- In2Ga2S3Se [Cm]: r2SCAN+D3(BJ) formation enthalpy -0.7 eV atom⁻¹